First-principles data

With r²SCAN+rVV10, we obtain for Sn2SbTe (space group R3m) a cell volume per atom of 31 A^3/atom.

With r²SCAN+rVV10, we obtain for monoclinic Ca(NH<sub>2</sub>SO<sub>3</sub>)<sub>2</sub>·4H<sub>2</sub>O (space group C2/c, no. 15) a cell volume per atom of 9 A^3/atom.